Computed values

AlV<sub>16</sub>Si<sub>14</sub>As<sub>17</sub> (No. 35) | DFT (r2SCAN) | shear modulus: 123 GPa | Young's modulus: 291 GPa
SnCo<sub>2</sub>Th (No. 225) | DFT (r2SCAN) | shear modulus: 52 GPa | Young's modulus: 138 GPa
PdScLu (No. 98) | DFT (r2SCAN) | shear modulus: 34 GPa | Young's modulus: 91 GPa
uranium scandium carbide USc6C6 (P1, No. 1) | DFT (r2SCAN) | shear modulus: 87 GPa | Young's modulus: 213 GPa
Y<sub>2</sub>O<sub>4</sub> (No. 12) | r2SCAN+rVV10 | shear modulus: 45 GPa | Young's modulus: 123 GPa
Ta3PdGa2C (Fd-3m) | DFT (r2SCAN) | shear modulus: 131 GPa | Young's modulus: 327 GPa
Fe4GeBAs (P4/mbm) | DFT (r2SCAN) | shear modulus: 67 GPa | Young's modulus: 168 GPa
TcPb<sub>15</sub>O<sub>16</sub> (No. 107) | DFT (r2SCAN) | shear modulus: 13 GPa | Young's modulus: 32 GPa
La<sub>4</sub>Ba<sub>2</sub>LiCsNF<sub>15</sub> (No. 65) | r2SCAN+rVV10 | shear modulus: 37 GPa | Young's modulus: 95 GPa
LaPbRbF<sub>6</sub> (No. 44) | r2SCAN+U | shear modulus: 20 GPa | Young's modulus: 54 GPa
In<sub>24</sub>GeBi<sub>22</sub>Te (No. 25) | r2SCAN+rVV10 | shear modulus: 17 GPa | Young's modulus: 44 GPa
GdSb11As12Te36 (Cm) | r2SCAN+rVV10 | shear modulus: 17 GPa | Young's modulus: 40 GPa
MoBiTlO<sub>5</sub> (No. 2) | DFT (PBEsol) | shear modulus: 13 GPa | Young's modulus: 33 GPa
Be<sub>2</sub>ZnS<sub>3</sub> (No. 9) | DFT (r2SCAN) | shear modulus: 55 GPa | Young's modulus: 138 GPa
Cr<sub>4</sub>YC<sub>4</sub> (No. 137) | DFT (r2SCAN) | shear modulus: 73 GPa | Young's modulus: 189 GPa
LiMg$_{3}$InTeSe$_{4}$ (P1, No. 1) | r2SCAN+rVV10 | shear modulus: 15 GPa | Young's modulus: 41 GPa